Simulation summary

Sn2SiGeO8 [Pmmm], -1% biaxial strain in the (001) plane by PET-OMat-S+D3(BJ) (machine-learned potential) -> elastic strain energy 3.887 meV per atom, avg. in-plane stress (+ = tension) -5.985 GPa
Al2GaInO6 [Cm, no. 8], (010) biaxial strain, ε = +1.5% by MACE-MPA-0 (machine-learned potential) -> elastic strain energy 4.852 meV per atom, avg. in-plane stress (+ = tension) 4.541 GPa
NiSc [Pm$\bar{3}$m, No. 221], -3% biaxial strain parallel to (001) by DFT (LDA) (remark: doubtful) -> elastic strain energy 18.45 meV per atom
cubic double perovskite Sr$_2$NiWO$_6$, -2.4% biaxial strain in (111), no Poisson relaxation by MACE-MPA-0 (machine-learned potential) -> elastic strain energy 17.59 meV per atom, avg. in-plane stress (+ = tension) -9.837 GPa
Sn$_4$GeS$_5$Se$_5$ [P3m1, No. 156], -4.5% biaxial strain in (0001), no Poisson relaxation by PBE+D3(BJ) -> elastic strain energy 50.35 meV per atom, avg. in-plane stress (+ = tension) -8.301 GPa
C$_2$Si [P3m1, No. 156], -1.2% biaxial strain parallel to (0001) by Tersoff (force field) -> elastic strain energy 99.17 meV per atom, avg. in-plane stress (+ = tension) -135.4 GPa
YScTa$_2$O$_8$ [P2, No. 3], uniaxial strain ε = +1% along [010] by DFT-PBEsol -> elastic strain energy 0.290 meV per atom, uniaxial stress (+ tensile, − compressive) 0.977 GPa
InAl$_2$P$_3$ [Pmm2, No. 25], uniaxial strain ε = +3% along [010] by DFT (r2SCAN) -> elastic strain energy 7.261 meV per atom, uniaxial stress (+ tensile, − compressive) 3.478 GPa
Ti$_2$TaNbRu$_4$ [P4/mmm, No. 123], +2% biaxial strain in (001), no Poisson relaxation by DFT-PBEsol -> elastic strain energy 19.54 meV per atom, avg. in-plane stress (+ = tension) 9.807 GPa
YBiCr$_2$O$_6$ [R3, No. 146], +2.4% biaxial strain parallel to (0001) by MACE-MPA-0 (machine-learned potential) -> elastic strain energy 12.33 meV per atom, avg. in-plane stress (+ = tension) 6.400 GPa
tetragonal γ-LiAlO$_2$, -0.5% biaxial strain parallel to (001) by rigid-ion Morse (force field) -> elastic strain energy 0.162 meV per atom, avg. in-plane stress (+ = tension) -0.517 GPa
Fe$_2$PtNi [Pmmm, No. 47], +2% biaxial strain parallel to (001) by SevenNet-0 (machine-learned potential) -> elastic strain energy 6.359 meV per atom, avg. in-plane stress (+ = tension) 4.110 GPa
ScGaN$_2$ [P4/mmm, No. 123], uniaxial strain ε = +1.6% along [110] by PET-MAD-S 1.6+D3(BJ) (machine-learned potential) -> elastic strain energy 2.605 meV per atom, uniaxial stress (+ tensile, − compressive) 4.864 GPa
MgCdZn$_2$O$_4$ [Cm, No. 8], uniaxially strained by +3% along [010], zero transverse strain by PET-OMat-S (machine-learned potential) -> elastic strain energy 5.804 meV per atom, uniaxial stress (+ tensile, − compressive) 4.521 GPa
CuBiO$_2$ [Immm, No. 71], -0.75% biaxial strain parallel to (010) by PET-MAD-S 1.6 (machine-learned potential) -> elastic strain energy 1.028 meV per atom, avg. in-plane stress (+ = tension) -1.404 GPa
TaWMo$_2$ [P2/m, No. 10], +2% biaxial strain parallel to (001) by PET-OMAD-S (machine-learned potential) -> elastic strain energy 13.35 meV per atom, avg. in-plane stress (+ = tension) 6.692 GPa